Simulation summary

Calculations on the reaction cyclo[CCHCH2CH(O)CHCH]* + O* → cyclo[CCHCHCH(O)CHCH]* + OH* on Ru(10-15) with harmonic transition-state theory on RPBE//rev-vdW-DF2 yield a log₁₀(k1/s⁻¹), forward step, per site with θ = 1 for each adsorbed reactant, T = 200 °C of -3.7, a log₁₀(k1/s⁻¹), forward step, per site with θ = 1 for each adsorbed reactant, T = 300 °C of -0.7, a log₁₀(k1/s⁻¹), forward step, per site with θ = 1 for each adsorbed reactant, T = 400 °C of 1.4 and a log10 of the reverse rate constant in s⁻¹ at 300 °C, per site at unit coverages of -3.3. Calculations on the reaction MoO(Cp)* → MoO* + (Cp)* on Mo(111) with harmonic transition-state theory on RPBE//rev-vdW-DF2 yield a base-10 logarithm of the forward reaction rate constant in s⁻¹ at 200 °C of 7.6, a base-10 logarithm of the forward reaction rate constant in s⁻¹ at 300 °C of 8.6, a base-10 logarithm of the forward reaction rate constant in s⁻¹ at 400 °C of 9.3 and a log10 of the reverse rate constant in s⁻¹ at 300 °C, per site at unit coverages of 6.6. With harmonic transition-state theory on optB88-vdW//rev-vdW-DF2, we obtain for the reaction cyclo[CCH(O)CH2CH2CCHCHCH]* + O* → cyclo[C(O)CCHCHCHCCH2CH2]* + OH* on Rh(211) (remark: the same calculation in rev-vdW-DF2 missed its lab check on barriers) a log₁₀(k1/s⁻¹), forward step, per site with θ = 1 for each adsorbed reactant, T = 200 °C of 1.0, a log₁₀(k1/s⁻¹), forward step, per site with θ = 1 for each adsorbed reactant, T = 300 °C of 3.1, a log₁₀(k1/s⁻¹), forward step, per site with θ = 1 for each adsorbed reactant, T = 400 °C of 4.6 and a log10 of the reverse rate constant in s⁻¹ at 300 °C, per site at unit coverages of -0.8. With harmonic transition-state theory on r2SCAN+rVV10//rev-vdW-DF2, we obtain for the reaction HCO* → CH* + O* on Ir(111) (remark: the same calculation in rev-vdW-DF2 missed its lab check on barriers) a base-10 logarithm of the forward reaction rate constant in s⁻¹ at 200 °C of -2.5, a base-10 logarithm of the forward reaction rate constant in s⁻¹ at 300 °C of 0.1, a base-10 logarithm of the forward reaction rate constant in s⁻¹ at 400 °C of 2.0 and a log10 of the reverse rate constant in s⁻¹ at 300 °C, per site at unit coverages of -2.9. With harmonic transition-state theory on r2SCAN+rVV10//rev-vdW-DF2, we obtain for the reaction CH3CH* → CH3* + CH* on Al-terminated γ-TiAl(110) (remark: the same calculation in rev-vdW-DF2 missed its lab check on barriers; the slab's lower magnetic state isn't used) a base-10 logarithm of the forward reaction rate constant in s⁻¹ at 200 °C of -1.6, a base-10 logarithm of the forward reaction rate constant in s⁻¹ at 300 °C of 1.0, a base-10 logarithm of the forward reaction rate constant in s⁻¹ at 400 °C of 2.9 and a log10 of the reverse rate constant in s⁻¹ at 300 °C, per site at unit coverages of -1.2. With harmonic transition-state theory on optB88-vdW//rev-vdW-DF2, we obtain for the reaction Zn(C2H5)* + H* → Zn* + C2H6* on Ni(111) (remark: the same calculation in rev-vdW-DF2 missed its lab check on barriers) a log₁₀(k1/s⁻¹), forward step, per site with θ = 1 for each adsorbed reactant, T = 200 °C of -1.9, a log₁₀(k1/s⁻¹), forward step, per site with θ = 1 for each adsorbed reactant, T = 300 °C of 0.7, a log₁₀(k1/s⁻¹), forward step, per site with θ = 1 for each adsorbed reactant, T = 400 °C of 2.6 and a log10 of the reverse rate constant in s⁻¹ at 300 °C, per site at unit coverages of -0.5. With harmonic transition-state theory on RPBE//rev-vdW-DF2, we obtain for bond scission in CH3CH2CH* yielding CH3CH2C* + H* on Si-terminated TiSi(210) (axes chosen so that b < c < a) a base-10 logarithm of the forward reaction rate constant in s⁻¹ at 200 °C of 4.5, a base-10 logarithm of the forward reaction rate constant in s⁻¹ at 300 °C of 6.1, a base-10 logarithm of the forward reaction rate constant in s⁻¹ at 400 °C of 7.2 and a log10 of the reverse rate constant in s⁻¹ at 300 °C, per site at unit coverages of 9.0. With harmonic transition-state theory on optB88-vdW//rev-vdW-DF2, we obtain for the reaction CuI* + H* → Cu* + HI* on Cu(111) (remark: the same calculation in rev-vdW-DF2 missed its lab check on barriers; probably too high; no saddle, and the path may rise further) a log₁₀(k1/s⁻¹), forward step, per site with θ = 1 for each adsorbed reactant, T = 200 °C of -2.3, a log₁₀(k1/s⁻¹), forward step, per site with θ = 1 for each adsorbed reactant, T = 300 °C of 0.7 and a log₁₀(k1/s⁻¹), forward step, per site with θ = 1 for each adsorbed reactant, T = 400 °C of 2.9. With harmonic transition-state theory on optB88-vdW//rev-vdW-DF2, we obtain for the dissociation of adsorbed CH3NC to adsorbed CH2NC and H on Sc/Si-terminated ScSi(010) (unit cell with c < a < b) (remark: the same calculation in rev-vdW-DF2 missed its lab check on barriers) a base-10 logarithm of the forward reaction rate constant in s⁻¹ at 200 °C of 3.6, a base-10 logarithm of the forward reaction rate constant in s⁻¹ at 300 °C of 5.2, a base-10 logarithm of the forward reaction rate constant in s⁻¹ at 400 °C of 6.3 and a log10 of the reverse rate constant in s⁻¹ at 300 °C, per site at unit coverages of 7.0. With harmonic transition-state theory on rev-vdW-DF2, we obtain for the reaction Mo((CH3)3CN)2(N(CH3)2)2* → Mo((CH3)3CN)(N(CH3)2)2* + (CH3)3CN* on Si-terminated hexagonal MoSi2(10-11) (remark: this method missed its lab check on barriers; the saddle has no imaginary mode on a rigid slab) a base-10 logarithm of the forward reaction rate constant in s⁻¹ at 200 °C of 6.2, a base-10 logarithm of the forward reaction rate constant in s⁻¹ at 300 °C of 7.3, a base-10 logarithm of the forward reaction rate constant in s⁻¹ at 400 °C of 8.1, a log10 of the reverse rate constant in s⁻¹ at 300 °C, per site at unit coverages of -6.6 and a log10 of the reaction probability per incident gas molecule at 300 °C of 0.0. With harmonic transition-state theory on optB88-vdW//rev-vdW-DF2, we obtain for F atom transfer from adsorbed SiFI2 to the Si-terminated TaSi2(10-12) surface, leaving SiI2* (remark: the same calculation in rev-vdW-DF2 missed its lab check on barriers) a base-10 logarithm of the forward reaction rate constant in s⁻¹ at 200 °C of 6.6, a base-10 logarithm of the forward reaction rate constant in s⁻¹ at 300 °C of 7.7, a base-10 logarithm of the forward reaction rate constant in s⁻¹ at 400 °C of 8.4 and a log10 of the reverse rate constant in s⁻¹ at 300 °C, per site at unit coverages of 10.0. Calculations on the reaction Ru(CH2C(CH)CH2)(CO)3* → Ru(CO)3* + CH2C(CH)CH2* on Ru/Si-terminated CsCl-type RuSi(110) with harmonic transition-state theory on rev-vdW-DF2 (remark: this method missed its lab check on barriers) yield a base-10 logarithm of the forward reaction rate constant in s⁻¹ at 200 °C of 3.6, a base-10 logarithm of the forward reaction rate constant in s⁻¹ at 300 °C of 5.3, a base-10 logarithm of the forward reaction rate constant in s⁻¹ at 400 °C of 6.4 and a log10 of the reverse rate constant in s⁻¹ at 300 °C, per site at unit coverages of 4.3. Calculations on CHNH* → HCN* + H* on Hf/N-terminated HfN(100) with harmonic transition-state theory on rev-vdW-DF2 (remark: this method missed its lab check on barriers; the program warned about an electronic state) yield a base-10 logarithm of the forward reaction rate constant in s⁻¹ at 200 °C of -0.3, a base-10 logarithm of the forward reaction rate constant in s⁻¹ at 300 °C of 2.1, a base-10 logarithm of the forward reaction rate constant in s⁻¹ at 400 °C of 3.7 and a log10 of the reverse rate constant in s⁻¹ at 300 °C, per site at unit coverages of 1.2. With harmonic transition-state theory on optB88-vdW//rev-vdW-DF2, we obtain for SiIN(C(CH3)(NCH3))(CH3)* → Me-amd* + SiI* on Si-terminated RhSi(011) (MnP-type, b < a < c) (Me-amd: N,N'-dimethylacetamidinate) (remark: the same calculation in rev-vdW-DF2 missed its lab check on barriers) a base-10 logarithm of the forward reaction rate constant in s⁻¹ at 200 °C of 6.6, a base-10 logarithm of the forward reaction rate constant in s⁻¹ at 300 °C of 7.7 and a base-10 logarithm of the forward reaction rate constant in s⁻¹ at 400 °C of 8.5. Calculations on the surface reaction Al(C2H5)3(ads) + RuCl2(CO)3(ads) → Al(C2H5)3Cl(ads) + RuCl(CO)3(ads) on Al-terminated RuAl(100) with harmonic transition-state theory on rev-vdW-DF2 (remark: this method missed its lab check on barriers; only an estimate, as no saddle converged) yield a log₁₀(k1/s⁻¹), forward step, per site with θ = 1 for each adsorbed reactant, T = 200 °C of 10.0, a log₁₀(k1/s⁻¹), forward step, per site with θ = 1 for each adsorbed reactant, T = 300 °C of 10.4 and a log₁₀(k1/s⁻¹), forward step, per site with θ = 1 for each adsorbed reactant, T = 400 °C of 10.6. With harmonic transition-state theory on r2SCAN+rVV10//rev-vdW-DF2, we obtain for the reaction Co(tmeda)(CH3)Cl* → Co(tmeda)Cl* + CH3* on Al/Co-terminated CoAl(110) (tmeda: tetramethylethylenediamine) (remark: the same calculation in rev-vdW-DF2 missed its lab check on barriers; the energy of spin polarization is rev-vdW-DF2's; the slab's lower magnetic state isn't used) a base-10 logarithm of the forward reaction rate constant in s⁻¹ at 200 °C of 12.4, a base-10 logarithm of the forward reaction rate constant in s⁻¹ at 300 °C of 12.5, a base-10 logarithm of the forward reaction rate constant in s⁻¹ at 400 °C of 12.6 and a log10 of the reverse rate constant in s⁻¹ at 300 °C, per site at unit coverages of 5.1. Calculations on the reaction H2O* + I* → HI* + OH* on Ni-terminated δ-Ni2Si(100) (axes b < a < c) with harmonic transition-state theory on r2SCAN+rVV10//rev-vdW-DF2 (remark: the same calculation in rev-vdW-DF2 missed its lab check on barriers) yield a log₁₀(k1/s⁻¹), forward step, per site with θ = 1 for each adsorbed reactant, T = 200 °C of -1.3, a log₁₀(k1/s⁻¹), forward step, per site with θ = 1 for each adsorbed reactant, T = 300 °C of 0.9, a log₁₀(k1/s⁻¹), forward step, per site with θ = 1 for each adsorbed reactant, T = 400 °C of 2.5 and a log10 of the reverse rate constant in s⁻¹ at 300 °C, per site at unit coverages of 11.7. Calculations on the reaction Al(CH3)(Cp)* → Al(CH3)* + (Cp)* on Al/Ir-terminated IrAl(110) with harmonic transition-state theory on r2SCAN+rVV10//rev-vdW-DF2 (remark: the same calculation in rev-vdW-DF2 missed its lab check on barriers) yield a base-10 logarithm of the forward reaction rate constant in s⁻¹ at 200 °C of 7.8, a base-10 logarithm of the forward reaction rate constant in s⁻¹ at 300 °C of 8.8, a base-10 logarithm of the forward reaction rate constant in s⁻¹ at 400 °C of 9.5 and a log10 of the reverse rate constant in s⁻¹ at 300 °C, per site at unit coverages of 9.6. With harmonic transition-state theory on RPBE//rev-vdW-DF2, we obtain for the reaction MoN* → Mo* + N* on Mo/N-terminated β-Mo2N(001) (remark: the saddle has no imaginary mode on a rigid slab; the barrier may be too low, as DFT didn't follow the whole path) a base-10 logarithm of the forward reaction rate constant in s⁻¹ at 200 °C of 0.5, a base-10 logarithm of the forward reaction rate constant in s⁻¹ at 300 °C of 2.6, a base-10 logarithm of the forward reaction rate constant in s⁻¹ at 400 °C of 4.1 and a log10 of the reverse rate constant in s⁻¹ at 300 °C, per site at unit coverages of 4.8. Calculations on the reaction between adsorbed Sc(CH3CH(CH2)CH3)I2 and adsorbed atomic hydrogen giving adsorbed ScI2 and CH3CH(CH3)CH3 on the (111) surface of Al3Sc terminated by aluminum and scandium with harmonic transition-state theory on optB88-vdW//rev-vdW-DF2 (remark: the same calculation in rev-vdW-DF2 missed its lab check on barriers; the saddle is only one stage's, and another may be higher; DFT didn't follow the whole path) yield a log₁₀(k1/s⁻¹), forward step, per site with θ = 1 for each adsorbed reactant, T = 200 °C of 4.4, a log₁₀(k1/s⁻¹), forward step, per site with θ = 1 for each adsorbed reactant, T = 300 °C of 6.0, a log₁₀(k1/s⁻¹), forward step, per site with θ = 1 for each adsorbed reactant, T = 400 °C of 7.1 and a log10 of the reverse rate constant in s⁻¹ at 300 °C, per site at unit coverages of 7.0. With harmonic transition-state theory on RPBE//rev-vdW-DF2, we obtain for the conversion of Al(N(CH3)2)2 and TaI5 into Al(N(CH3)2)2I and TaI4 (all adsorbed) on the aluminum-terminated (110) face of Al3Ta a log₁₀(k1/s⁻¹), forward step, per site with θ = 1 for each adsorbed reactant, T = 200 °C of 9.3, a log₁₀(k1/s⁻¹), forward step, per site with θ = 1 for each adsorbed reactant, T = 300 °C of 9.8, a log₁₀(k1/s⁻¹), forward step, per site with θ = 1 for each adsorbed reactant, T = 400 °C of 10.1 and a log10 of the reverse rate constant in s⁻¹ at 300 °C, per site at unit coverages of -2.8. With harmonic transition-state theory on RPBE//rev-vdW-DF2, we obtain for breakdown of CH2CH already adsorbed on Al/Ni-terminated NiAl(110) into CH2* and CH* a base-10 logarithm of the forward reaction rate constant in s⁻¹ at 200 °C of 1.4, a base-10 logarithm of the forward reaction rate constant in s⁻¹ at 300 °C of 3.4, a base-10 logarithm of the forward reaction rate constant in s⁻¹ at 400 °C of 4.9 and a log10 of the reverse rate constant in s⁻¹ at 300 °C, per site at unit coverages of 7.6. With harmonic transition-state theory on RPBE//rev-vdW-DF2, we obtain for the reaction SiHF3* → SiF3* + H* on Co/Si-terminated CoSi(100) a base-10 logarithm of the forward reaction rate constant in s⁻¹ at 200 °C of 11.7, a base-10 logarithm of the forward reaction rate constant in s⁻¹ at 300 °C of 12.0, a base-10 logarithm of the forward reaction rate constant in s⁻¹ at 400 °C of 12.2, a log10 of the reverse rate constant in s⁻¹ at 300 °C, per site at unit coverages of 11.3 and a log10 of the reaction probability per incident gas molecule at 300 °C of -0.1. With harmonic transition-state theory on rev-vdW-DF2, we obtain for Al(C2H5)2* → Al(C2H5)* + C2H5* on Al-terminated Al3Ti(110) (remark: this method missed its lab check on barriers; no saddle, as the path falls straight to the products) a base-10 logarithm of the forward reaction rate constant in s⁻¹ at 200 °C of 12.1, a base-10 logarithm of the forward reaction rate constant in s⁻¹ at 300 °C of 12.1, a base-10 logarithm of the forward reaction rate constant in s⁻¹ at 400 °C of 12.1 and a log10 of the reverse rate constant in s⁻¹ at 300 °C, per site at unit coverages of 11.9. Calculations on the reaction TaNCl4* → TaCl4* + N* on N-terminated ε-TaN(10-11) with harmonic transition-state theory on r2SCAN+rVV10//rev-vdW-DF2 (remark: the same calculation in rev-vdW-DF2 missed its lab check on barriers; the barrier may be far too high, as the path may not begin at the reactant's lowest pose; only an estimate, as no saddle converged) yield a base-10 logarithm of the forward reaction rate constant in s⁻¹ at 200 °C of 5.7, a base-10 logarithm of the forward reaction rate constant in s⁻¹ at 300 °C of 6.7, a base-10 logarithm of the forward reaction rate constant in s⁻¹ at 400 °C of 7.4 and a log10 of the reverse rate constant in s⁻¹ at 300 °C, per site at unit coverages of -1.5. Calculations on the reaction Ti(CH3NCH2)(N(CH3)2)Cl2* → Ti(N(CH3)2)Cl2* + CH3NCH2* on N/Ti-terminated TiN(100) with harmonic transition-state theory on rev-vdW-DF2 (remark: this method missed its lab check on barriers) yield a base-10 logarithm of the forward reaction rate constant in s⁻¹ at 200 °C of 1.7, a base-10 logarithm of the forward reaction rate constant in s⁻¹ at 300 °C of 3.9, a base-10 logarithm of the forward reaction rate constant in s⁻¹ at 400 °C of 5.3 and a log10 of the reverse rate constant in s⁻¹ at 300 °C, per site at unit coverages of 11.4. Calculations on the reaction (Cp)* → CHCHCHCHCH* on Al/Rh-terminated RhAl(110) with harmonic transition-state theory on RPBE//rev-vdW-DF2 yield a base-10 logarithm of the forward reaction rate constant in s⁻¹ at 200 °C of -5.2, a base-10 logarithm of the forward reaction rate constant in s⁻¹ at 300 °C of -2.1, a base-10 logarithm of the forward reaction rate constant in s⁻¹ at 400 °C of 0.1 and a lg(k_rev/s⁻¹) at 300 °C of 8.5. With harmonic transition-state theory on r2SCAN+rVV10//rev-vdW-DF2, we obtain for the reaction SiIN(CH3)2* → N(CH3)2* + SiI* on Si/Ti-terminated C54-TiSi2(131) (axes a < b < c) (remark: the same calculation in rev-vdW-DF2 missed its lab check on barriers; a bond is so stretched that an adsorbate may be little more than its pieces; the barrier may be far too high, as the path may not begin at the reactant's lowest pose) a base-10 logarithm of the forward reaction rate constant in s⁻¹ at 200 °C of -7.6, a base-10 logarithm of the forward reaction rate constant in s⁻¹ at 300 °C of -3.8 and a base-10 logarithm of the forward reaction rate constant in s⁻¹ at 400 °C of -1.1. With harmonic transition-state theory on RPBE//rev-vdW-DF2, we obtain for the reaction NO* → N* + O* on Si-terminated ZrSi2(021) (axes c < a < b) (remark: the surface itself rearranges; no saddle was found on the path) a base-10 logarithm of the forward reaction rate constant in s⁻¹ at 200 °C of 10.4, a base-10 logarithm of the forward reaction rate constant in s⁻¹ at 300 °C of 11.0 and a base-10 logarithm of the forward reaction rate constant in s⁻¹ at 400 °C of 11.3. With harmonic transition-state theory on r2SCAN+rVV10//rev-vdW-DF2, we obtain for H* + Mo(OH)Cl4* → H2O* + MoCl4* on Si-terminated Mo3Si(110) (remark: the same calculation in rev-vdW-DF2 missed its lab check on barriers; only an estimate, as no saddle converged; further bonds break past the saddle) a log₁₀(k1/s⁻¹), forward step, per site with θ = 1 for each adsorbed reactant, T = 200 °C of -1.3, a log₁₀(k1/s⁻¹), forward step, per site with θ = 1 for each adsorbed reactant, T = 300 °C of 1.4, a log₁₀(k1/s⁻¹), forward step, per site with θ = 1 for each adsorbed reactant, T = 400 °C of 3.2 and a log10 of the reverse rate constant in s⁻¹ at 300 °C, per site at unit coverages of 4.3. Calculations on Cl atom transfer from adsorbed SiCl2I to the Si-terminated CoSi2(111) surface, leaving SiClI* with harmonic transition-state theory on r2SCAN+rVV10//rev-vdW-DF2 (remark: the same calculation in rev-vdW-DF2 missed its lab check on barriers) yield a base-10 logarithm of the forward reaction rate constant in s⁻¹ at 200 °C of 9.9, a base-10 logarithm of the forward reaction rate constant in s⁻¹ at 300 °C of 10.4, a base-10 logarithm of the forward reaction rate constant in s⁻¹ at 400 °C of 10.7 and a log10 of the reverse rate constant in s⁻¹ at 300 °C, per site at unit coverages of 9.0. Calculations on scission of a ring bond in cyclo[CCHCHCHCH]*, yielding CHCHCHCHC*, on Co(0001) with harmonic transition-state theory on r2SCAN+rVV10//rev-vdW-DF2 (remark: the same calculation in rev-vdW-DF2 missed its lab check on barriers) yield a base-10 logarithm of the forward reaction rate constant in s⁻¹ at 200 °C of 8.3, a base-10 logarithm of the forward reaction rate constant in s⁻¹ at 300 °C of 9.0, a base-10 logarithm of the forward reaction rate constant in s⁻¹ at 400 °C of 9.5 and a lg(k_rev/s⁻¹) at 300 °C of 5.6.